crystal & space group & theory & result \\
\hline
MgAg6In & Amm2 & r2SCAN meta-GGA & ρλ figure of merit along the worst transport axis 13.5 ×10⁻¹⁶ Ω m² \\
CaMgRh & Imma & r2SCAN meta-GGA & unscreened Drude plasma energy 4.27 eV; lowest principal unscreened plasma frequency 3.63 eV; ħω of the lowest plasmon 7.95 eV; negative of the ratio of the real to the imaginary part of the permittivity at 633 nm 0.27; solar absorptivity of the opaque material 42 %; visible light transmittance of a 10 nm film 33 % \\
Mg$_3$BiSb & P3m1 & r2SCAN + spin-orbit coupling & spin splitting ΔE$_{VB}$ 38 meV; spin-splitting coefficient α$_{VB}$ 0.83 eV Å; conduction band spin-splitting energy 2 meV \\
Sc$_5$Au$_6$Al & Immm & r2SCAN meta-GGA & density of states at the Fermi level with spin-orbit coupling 0.54 per eV per atom \\